Zr(MeCp)2(CH3) adsorbed on Si-terminated ZrSi2(021) (axes c < a < b) by rev-vdW-DF2 -> d_min(Zr–Si), adsorbate Zr to surface Si 2.93 Å, d_min(C–Si), adsorbate C to surface Si 1.96 Å, d_min(C–Zr), adsorbate C to surface Zr 2.81 Å, longest Zr–C bond in the adsorbed species 2.79 Å, Zr–H bond distance in the adsorbate 2.17 Å, d_max(C-C) within the adsorbate 1.50 Å